Computed values

When In₄O [P3̄m1, trigonal] (spin-orbit: if heavy) is calculated with r2SCAN with the coupling to phonons, the r2SCAN electronic specific heat coefficient γ, including any spin-orbit correction is 6.99 mJ/(mol K²). We ran r2SCAN with spin-orbit coupling, by independent particles and with the shift to HSE06's gap, at long wavelengths on Ga₄Ge₂As₄H₅BrCl₄ [P3m1, trigonal] (gap: HSE06, wavelength: 589, thickness: 500) and found that its independent-particle refractive index with SOC in the long-wavelength limit is 2.38 and its static-limit birefringence Δn(0) at the independent-particle level (SOC included) is 0.425. We ran r2SCAN+U on Mn₃Ta₆O₁₁ [P3̄m1, trigonal] and found that its E_f is -2.45 eV per atom. We ran r2SCAN with the coupling to phonons on Sc₄GeS₃ [Pmmm, orthorhombic] (spin-orbit: if heavy) and found that its r2SCAN electronic specific heat coefficient γ, including any spin-orbit correction is 9.56 mJ/(mol K²). We ran Boltzmann equation in r2SCAN, with Ba's mass set to 87.6 on BaPb₃Dy₂Ta₂O₁₂ [P2₁, monoclinic] (temperature: 300, mass of: Ba, mass: 87.6) and found that its share of κ_lat due to interband phonon tunnelling at 300 K (r2SCAN, Boltzmann equation, mass substitution on one element) is 56.15 %, its four-phonon scattering fraction for heat-carrying modes at 300 K from the Boltzmann transport equation with r2SCAN and an altered atomic mass for one element is 16.9 %, its mean free path above which phonons carry half of the heat at 300 K (Boltzmann transport equation, r²SCAN, altered mass for one element) is 12.9 nm, its a-axis lattice thermal conductivity κ_lat at 300 K with mass substitution on one element (r2SCAN, phonon BTE) is 1.08 W/(m·K), its b-axis lattice thermal conductivity at 300 K (BTE, r2SCAN) with the atomic mass of one element changed is 0.97 W/(m·K) and its κph ∥ c (300 K, phonon BTE, DFT-r2SCAN, modified mass for one element) is 1.15 W/(m·K). When Nb₂In₂N [P6₃/mmc, hexagonal] is calculated with r²SCAN, the elastic shear modulus is 62 GPa and the elastic modulus is 160 GPa. We ran r²SCAN on the (021) surface of Y2WN4 [Pnma] and found that its surface energy per unit area is 1.66 J/m^2. When Pb₂Sb₂O₇ [Ima2, orthorhombic] is calculated with r²SCAN, the elastic shear modulus is 73 GPa and the elastic modulus is 185 GPa. We ran Boltzmann equation in r2SCAN, with Au's mass set to 63.5 on Li₂AuTaTe₄ [P4̄2m, tetragonal] (temperature: 300, mass of: Au, mass: 63.5) and found that its r2SCAN Boltzmann-transport lattice thermal conductivity κ_lat at 300 K, averaged over x, y and z, with the mass of one element artificially changed is 2.33 W/(m·K), its maximum directional κL at 300 K from the r2SCAN phonon Boltzmann transport equation with one element's mass modified is 3.83 W/(m·K), its smallest principal component of the lattice thermal conductivity tensor at 300 K from the Boltzmann transport equation with r²SCAN and a modified mass for one element is 1.58 W/(m·K), its lattice thermal conductivity anisotropy κ_max/κ_min at 300 K with one element's mass changed (BTE, r2SCAN) is 2.42, its κ_lat (avg., isotopically pure, 300 K, r2SCAN-BTE, mass of one element modified) is 2.35 W/(m·K) and its mean relative phonon linewidth at 300 K (BTE, r2SCAN, one element's mass changed) is 3.19 %. When In₂MoN₄ [Fd3̄m, cubic] is calculated with r2SCAN+rVV10, the E_f is -0.15 eV per atom. We ran r²SCAN on Mn₃Sb [P6₃/mmc, hexagonal] and found that its B0 is 65 GPa. We ran r2SCAN+rVV10 on KPb4LaSe6 [I41/amd] and found that its average volume per atom is 29.6 A^3/atom. We ran Boltzmann equation in the hybrid HSE06 on MgNiMnF₆ [P4₂nm, tetragonal] (temperature: 300) and found that its mean ratio of phonon linewidth to phonon frequency at 300 K from the Boltzmann equation with HSE06 force constants is 1.98 % and its HSE06 BTE fraction of phonon thermal conductivity arising from intermode tunneling at 300 K is 7.94 %. We ran HSEsol on WO₃ [Aea2, orthorhombic] and found that its net magnetization is 0.00 μB per atom. When ordered Mg₀.₂₅Zn₀.₇₅S [P4̄3m, cubic] (temperature: 300, mass of: Mg, mass: 9.0) is calculated with Boltzmann equation in r2SCAN, with Mg's mass set to 9, the r2SCAN Boltzmann-transport lattice thermal conductivity κ_lat at 300 K, averaged over x, y and z, with the mass of one element artificially changed is 17.20 W/(m·K), the maximum directional κL at 300 K from the r2SCAN phonon Boltzmann transport equation with one element's mass modified is 17.20 W/(m·K), the smallest principal component of the lattice thermal conductivity tensor at 300 K from the Boltzmann transport equation with r²SCAN and a modified mass for one element is 17.20 W/(m·K), the lattice thermal conductivity anisotropy κ_max/κ_min at 300 K with one element's mass changed (BTE, r2SCAN) is 1.00, the κ_lat (avg., isotopically pure, 300 K, r2SCAN-BTE, mass of one element modified) is 18.04 W/(m·K) and the mean relative phonon linewidth at 300 K (BTE, r2SCAN, one element's mass changed) is 1.14 %. We ran Boltzmann equation in PET-MAD, on a structure that the potential relaxed and DFT didn't on RaPdO3 [P63cm] (temperature: 300) and found that its Tr(κL)/3 at 300 K (BTE, ML interatomic potential) is 7.62 W/(m·K), its largest eigenvalue of the κl tensor at 300 K (MLIP + BTE) is 19.09 W/(m·K), its lattice contribution to the thermal conductivity at 300 K, minimized over direction (Boltzmann equation, ML interatomic potential) is 1.89 W/(m·K), its ratio of maximum to minimum directional lattice thermal conductivity at 300 K from the Boltzmann transport equation with a machine learning interatomic potential is 10.12, its κL,avg (300 K, isotopically pure, BTE, MLIP) is 8.09 W/(m·K) and its phonon ⟨Γ/ω⟩ at 300 K (MLIP, BTE) is 1.66 %. We ran r2SCAN+U on Cu₃TiTa₃O₁₁ [C2, monoclinic] and found that its B0 is 204 GPa. We ran r2SCAN+rVV10 on a (112̄0)-oriented surface of Sn₄O₃F₂ [R3, rhombohedral] (remark: perhaps lowered by a distortion) and found that its surface energy per unit area is 0.25 J/m^2. We ran r²SCAN on Sc4NiB6 [Cmmm] and found that its average volume per atom is 11.1 A^3/atom. We ran r²SCAN on Rh₄Pd₅Ge [P4/m, tetragonal] and found that its E_f is -0.05 eV per atom. We ran r²SCAN on the (2-1-16) surface of CaTi(BO3)2 [R-3] and found that its surface energy per unit area is 0.92 J/m^2. We ran r²SCAN on LiCu₂O₃ [C2/m, monoclinic] and found that its largest local moment is 0.65 Bohr magnetons, its saturation magnetic polarisation Js is 0.00 T and its spin polarization ratio at the Fermi energy (absolute value) is 89 %. When Tl₄Ge₈S₃ [R3̄m, rhombohedral] is calculated with r2SCAN+rVV10, the net magnetization is 0.00 μB per atom. We ran r²SCAN on Al₁₀Si₂₁As₉ [P4̄m2, tetragonal] and found that its density ρ is 2.96 g/cc, its cohesive energy Ec is 4.25 eV per atom and its N(EF) is 0.034 per eV per atom.